Simulation summary

VPt3Zn2 (P4/mmm) by LAK => DOS within ~0.2 eV of E_F 0.502 states/eV per atom
TaZrSTe3 (P3m1) by PBEsol => DOS within ~0.2 eV of E_F 0.662 states/eV per atom
IrPdGe (P4/nmm, #129) by LDA => DOS within ~0.2 eV of E_F 0.665 states/eV per atom
La3NiO (Pm-3m, #221) by HSE06 => DOS within ~0.2 eV of E_F 0.699 states/eV per atom
Sc5Zn4Al (P4/mmm, #123) by r2SCAN+SOC => DOS within ~0.2 eV of E_F 0.702 states/eV per atom
TaW2Sn (Ama2) by HSE06 => DOS within ~0.2 eV of E_F 0.343 states/eV per atom
AgCuAu2Sn2 (Immm) by r²SCAN => DOS within ~0.2 eV of E_F 0.315 states/eV per atom
Ni2AuZn (P4/mmm), at 2.5 GPa by LDA (VWN) => DOS within ~0.2 eV of E_F 1.132 states/eV per atom, mean Fermi velocity ⟨v_F⟩ 2.493 10⁵ m/s, max. atomic spin moment m_s 0.000 Bohr magnetons
GeSe (P6_3/mmc, #194) by LDA => DOS within ~0.2 eV of E_F 0.151 states/eV per atom, mean Fermi velocity ⟨v_F⟩ 6.109 10⁵ m/s
Nb2C (P-3m1, #164), +2% biaxial strain in the (11-20) plane, other dimensions held by r²SCAN => DOS within ~0.2 eV of E_F 0.320 states/eV per atom, mean Fermi velocity ⟨v_F⟩ 3.298 10⁵ m/s, strain energy per atom 18.77 meV/atom, average in-plane stress (tensile positive) 10.10 GPa
Ta3Nb4 (R3m, #160), on the lattice of Ta3Mo4 by PBEsol => DOS within ~0.2 eV of E_F 1.295 states/eV per atom
La4As2SSe2 (C2/m, #12) by HSE06 => DOS within ~0.2 eV of E_F 0.214 states/eV per atom
Mg2Y3 (P4/mmm, #123) by r²SCAN => DOS within ~0.2 eV of E_F 1.212 states/eV per atom
CoAu2CuIn2 (P3m1, #156) by r²SCAN => DOS within ~0.2 eV of E_F 0.359 states/eV per atom, spin polarization P close to the Fermi level -32.95 %, max. atomic spin moment m_s 1.688 Bohr magnetons
Ga3Al2N4Sb (Cm) by r²SCAN => DOS within ~0.2 eV of E_F 0.160 states/eV per atom
Mg2RuGa (P63/mmc) by WC => DOS within ~0.2 eV of E_F 0.514 states/eV per atom
Ti5Ir3 (Im-3m, #229) by r²SCAN => DOS within ~0.2 eV of E_F 0.922 states/eV per atom, arithmetic mean of the Voigt and Reuss shear moduli 59.43 GPa, Young's modulus (Voigt–Reuss–Hill average) 162.9 GPa, elastic stiffness coefficient c11 259.4 GPa, elastic stiffness coefficient c12 185.1 GPa, elastic stiffness coefficient c44 81.42 GPa
LiGaSTe (P3m1, #156) by SG4 => DOS within ~0.2 eV of E_F 0.304 states/eV per atom
NbCo2Ir (Fm-3m) by WC => DOS within ~0.2 eV of E_F 2.221 states/eV per atom, mean Fermi velocity ⟨v_F⟩ 1.697 10⁵ m/s, spin polarization P close to the Fermi level -56.22 %, max. atomic spin moment m_s 1.113 Bohr magnetons
Hf2V3Os (R-3m, #166) by r²SCAN (remark: doubtful: the average over energy may be far from the value at the Fermi level itself, and can even change the other way) => DOS within ~0.2 eV of E_F 0.979 states/eV per atom
Mn3Ru4Zn (R-3m), on the lattice of Ta3Ru4Zn by PBEsol => DOS within ~0.2 eV of E_F 0.899 states/eV per atom, spin polarization P close to the Fermi level 29.34 %, max. atomic spin moment m_s 3.165 Bohr magnetons
Y2WMoSi2C (Cm, #8) by SOGGA => DOS within ~0.2 eV of E_F 0.270 states/eV per atom
Fe3Zn (I4/mmm) by PBEsol => DOS within ~0.2 eV of E_F 0.725 states/eV per atom, mean Fermi velocity ⟨v_F⟩ 3.118 10⁵ m/s, spin polarization P close to the Fermi level -27.61 %, max. atomic spin moment m_s 2.361 Bohr magnetons, energy relative to the Fm-3m phase -16.00 meV/atom
NbRh5 (Cmmm, #65), -1.6% biaxial strain in the (010) plane by PBEsol => DOS within ~0.2 eV of E_F 0.818 states/eV per atom, strain energy per atom 11.12 meV/atom, average in-plane stress (tensile positive) -7.790 GPa
Co3Mo (P6_3/mmc, #194), on the lattice of Co3Ni by PBEsol => DOS within ~0.2 eV of E_F 0.933 states/eV per atom, spin polarization P close to the Fermi level 3.21 %, max. atomic spin moment m_s 0.146 Bohr magnetons
Au2Pb3 (P6_3/mmc, #194), -0.5% biaxial strain in the (0001) plane by PBEsol => DOS within ~0.2 eV of E_F 0.486 states/eV per atom, strain energy per atom 0.115 meV/atom, average in-plane stress (tensile positive) -0.209 GPa
In4N2PAs (P3m1) by PBEsol => DOS within ~0.2 eV of E_F 0.152 states/eV per atom
Y3SiN (Cmcm), +1% biaxial strain in the (001) plane, other dimensions held by PBEsol => DOS within ~0.2 eV of E_F 0.914 states/eV per atom, strain energy per atom 2.202 meV/atom, average in-plane stress (tensile positive) 1.945 GPa
Hf2FeIr3 (Cmmm), -0.75% uniaxial strain along [001] by HSE06 => DOS within ~0.2 eV of E_F 0.308 states/eV per atom, spin polarization P close to the Fermi level -32.42 %, max. atomic spin moment m_s 3.200 Bohr magnetons
Mo4AgGeC2 (P-6m2, #187) by rev-vdW-DF2 => DOS within ~0.2 eV of E_F 0.570 states/eV per atom
LaRuMnSi2 (I-4m2, #119) by PBEsol => DOS within ~0.2 eV of E_F 0.493 states/eV per atom, spin polarization P close to the Fermi level -4.33 %, arithmetic mean of the Voigt and Reuss shear moduli 74.20 GPa, Young's modulus (Voigt–Reuss–Hill average) 187.8 GPa, elastic stiffness coefficient c11 225.6 GPa, elastic stiffness coefficient c12 100.6 GPa
AlWTiHf2N5 (Imm2, #44) by HLE17 => DOS within ~0.2 eV of E_F 0.436 states/eV per atom